## Cu5SbAs2Se8 (P1), close pair
DFT (PBEsol) results
near-Fermi-level density of states (DOS, window half-width ≈ 0.4 eV): 0.368 states/eV per atom
energy of the pair relative to the two isolated defects: -0.914 eV

## RuIrO4 (I41md), (110) surface, 6.7 Å film
DFT (r2SCAN) results
mean nearest-neighbour distance: 1.923 Å
slab thickness d between the centres of the outermost atoms: 6.335 Å
shortest interatomic distance: 1.889 Å

## fergusonite NbO4Y (C2/c), Se-on-Nb substitution, 1-in-4 replacement
DFT (r2SCAN) results
cell spin magnetic moment: 1 μB
largest local spin magnetic moment μ_spin: 0.272 μB

## dreyerite (BiO4V), As-on-vanadium substitution, 1-in-6 replacement
DFT (r2SCAN) results
unit-cell edge length a: 7.300 Å
c-axis lattice parameter: 6.442 Å
average distance from the dopant site to its 4 nearest neighbors: 1.696 Å
ΔV_atom/V_atom: -0.084 %

## orthorhombic MgRhZr (Pnma)
hybrid DFT (HSE06) results
near-Fermi-level density of states (DOS, window half-width ≈ 0.4 eV): 0.492 states/eV per atom

## monoclinic BiIO2Ra (C2/c), F-on-O substitution, 1-in-12 replacement
DFT (PBEsol) results
cell spin magnetic moment: 1 μB
largest local spin magnetic moment μ_spin: 0.132 μB

## hexagonal HfP4V6 (P-6m2), neutral P-site vacancy (6-fold site), vs. pure elements, 33 atoms/cell
r2SCAN+SOC results
remark: doubtful: it includes the strain energy of another functional's geometry
formation energy: 3.7 eV

## Ti2Mo3 (R-3m)
DFT (LDA) results
remark: doubtful: it includes the strain energy of another functional's geometry
formation enthalpy: -0.2 eV per atom

## orthorhombic InMgNi (Pnma)
r2SCAN+rVV10 results
volume: 19 Å³/atom

## tetragonal AlCoGa4 (I4/mcm), neutral Al antisite on the Co site, vs. pure elements, 24 atoms/cell
MACE-MPA-0 (machine-learned potential) results
formation energy: 2.1 eV

## tetragonal AgAlSe2 (P-4m2), Pb-on-Ag substitution, 1-in-8 replacement
r2SCAN+rVV10 results
substitution energy E_sub: 1.6 eV

## monoclinic Al5NbTi4 (Cm)
DFT (r2SCAN) results
near-Fermi-level density of states (DOS, window half-width ≈ 0.4 eV): 0.711 states/eV per atom

## monoclinic Al2Ga3P4Sb (Cm), (010) surface plane, thickness t = 7.9 Å
HISS results
theoretical E_g: 2.0 eV

## rhombohedral N3Na (R-3m), P-on-N substitution (4-fold site), 1-in-39 replacement
DFT (r2SCAN) results
substitution energy E_sub: 1.1 eV

## orthorhombic As3GeLa2Pd4 (C222), Si-on-As substitution (5-fold site), 1-in-9 replacement
DFT (PBEsol) results
near-Fermi-level density of states (DOS, window half-width ≈ 0.4 eV): 0.439 states/eV per atom

## Ga3Al2PAs4 (Cm), (010) surface, 8.0 Å film
hybrid DFT (HSE06) results
theoretical minimum direct band gap: 1.815 eV